Calculated properties

r²SCAN+D3(BJ) gives CuZn7 in Fmmm, #69 (under biaxial strain of -4.5% in the (010) plane) (remark: doubtful: the k-mesh, or the interpolation on it, may be too coarse) a density of electronic states g(E) within roughly 0.2 eV on either side of the Fermi level of 0.253 states/eV per atom.
DFT-LDA gives Ni3Li7 in C2/m, #12 (cell parameters taken from Pd7Ni3) a density of electronic states g(E) within roughly 0.2 eV on either side of the Fermi level of 0.501 states/eV per atom.
OFR2 gives NiCo2TiSi5 in P3m1, #156 a density of electronic states g(E) within roughly 0.2 eV on either side of the Fermi level of 0.367 states/eV per atom.
LAK predicts that IrAl8 in I4/mmm (at 10 GPa) has a density of electronic states g(E) within roughly 0.2 eV on either side of the Fermi level of 0.383 states/eV per atom.
GGA-PBEsol predicts that Al3CoPt2 in P4/mmm, #123 (cell parameters taken from Rh2CoAl3) has a density of electronic states g(E) within roughly 0.2 eV on either side of the Fermi level of 0.468 states/eV per atom, a spin polarization near the Fermi level of -19.50 % and a maximum local spin moment of 0.564 μB.
GGA-PBEsol gives InFe6Si in R-3m, #166 (cell parameters taken from Fe6AlSi) a density of electronic states g(E) within roughly 0.2 eV on either side of the Fermi level of 0.943 states/eV per atom, a spin polarization near the Fermi level of 2.18 % and a maximum local spin moment of 2.340 μB.
r²SCAN predicts that Ca3Sr2Ba in P4/mmm, #123 ((100) biaxial strain, ε_∥ = +2%, ε_⊥ = 0) has a density of electronic states g(E) within roughly 0.2 eV on either side of the Fermi level of 1.491 states/eV per atom, a strain-induced change in total energy of 3.293 meV/atom and an average in-plane stress (tensile positive) of 0.471 GPa.
AM05 predicts that Bi2S2Te in I4/mmm has a density of electronic states g(E) within roughly 0.2 eV on either side of the Fermi level of 0.396 states/eV per atom.
r²SCAN predicts that CuNi3Fe2 in P4/mmm, #123 (under biaxial strain of -1.5% in the (110) plane) has a density of electronic states g(E) within roughly 0.2 eV on either side of the Fermi level of 0.618 states/eV per atom, a spin polarization near the Fermi level of -57.39 % and a maximum local spin moment of 2.856 μB.
optB88-vdW predicts that Nb2V2Si3 in C2/m has a density of electronic states g(E) within roughly 0.2 eV on either side of the Fermi level of 0.674 states/eV per atom.
GGA-PBEsol predicts that Y4Si5Ge in C2/m, #12 (under uniaxial strain of +0.5% in the [001] direction) has a density of electronic states g(E) within roughly 0.2 eV on either side of the Fermi level of 0.270 states/eV per atom, a strain-induced change in total energy of 0.214 meV/atom and a σ (uniaxial, tension positive) of 0.668 GPa.
PBEsol+SOC gives RhMo in P4/mmm, #123 ((001) biaxial strain, ε_∥ = -2.4%, ε_⊥ = 0) a density of electronic states g(E) within roughly 0.2 eV on either side of the Fermi level of 0.530 states/eV per atom and an average Fermi velocity of 7.308 10⁵ m/s.
r²SCAN+D3(BJ) predicts that Mg4SrBa3 in P4/mmm, #123 has a density of electronic states g(E) within roughly 0.2 eV on either side of the Fermi level of 0.822 states/eV per atom.
GGA-PBEsol predicts that SnGaIrCa in Cmc2_1, #36 (at p = 1.5 GPa) has a density of electronic states g(E) within roughly 0.2 eV on either side of the Fermi level of 0.477 states/eV per atom.
BEEF-vdW gives Mo2TaSe2Te4 in P3m1, #156 a density of electronic states g(E) within roughly 0.2 eV on either side of the Fermi level of 0.497 states/eV per atom.
r²SCAN gives HgGe2SnTe4 in Cmmm a density of electronic states g(E) within roughly 0.2 eV on either side of the Fermi level of 0.327 states/eV per atom.
rev-vdW-DF2 predicts that W2TiS2Se4 in P3m1 (-3.6% uniaxial strain along [11-20]) has a density of electronic states g(E) within roughly 0.2 eV on either side of the Fermi level of 0.245 states/eV per atom, a strain-induced change in total energy of 14.82 meV/atom and a σ (uniaxial, tension positive) of -6.650 GPa.
PBEsol+SOC predicts that Pd5MnAl4 in P4/mmm, #123 (remark: not the ground state; doubtful) has a density of electronic states g(E) within roughly 0.2 eV on either side of the Fermi level of 0.417 states/eV per atom.
DFT-LDA gives MgGe2 in P6/mmm a density of electronic states g(E) within roughly 0.2 eV on either side of the Fermi level of 0.406 states/eV per atom, an average Fermi velocity of 11.20 10⁵ m/s and a relative total energy (R-3m phase taken as zero) of 80.41 meV/atom.
SCAN predicts that Ag4PtSc5 in P4/mmm, #123 (remark: doubtful) has a density of electronic states g(E) within roughly 0.2 eV on either side of the Fermi level of 0.686 states/eV per atom.
GGA-PBEsol gives In2CrZr3C2 in P3m1, #156 a density of electronic states g(E) within roughly 0.2 eV on either side of the Fermi level of 0.398 states/eV per atom, a spin polarization near the Fermi level of 21.73 %, an isotropic shear modulus μ (Hill approximation) of 84.44 GPa, a modulus of elasticity (Hill average) of 207.2 GPa, an elastic constant C11 of 248.8 GPa and an elastic constant C12 of 74.74 GPa.
GGA-PBEsol gives ZnCu2RuSc4 in R-3m, #166 a density of electronic states g(E) within roughly 0.2 eV on either side of the Fermi level of 0.695 states/eV per atom, an isotropic shear modulus μ (Hill approximation) of 43.97 GPa, a modulus of elasticity (Hill average) of 115.8 GPa, an elastic constant C11 of 170.2 GPa, an elastic constant C12 of 80.71 GPa and an elastic constant C13 of 65.83 GPa.
r²SCAN gives Zr4PtSi4 in C2/m a density of electronic states g(E) within roughly 0.2 eV on either side of the Fermi level of 0.502 states/eV per atom.
HSE predicts that Al5CuPtAg in P4mm, #99 (under uniaxial strain of +0.75% in the [001] direction) has a density of electronic states g(E) within roughly 0.2 eV on either side of the Fermi level of 0.253 states/eV per atom.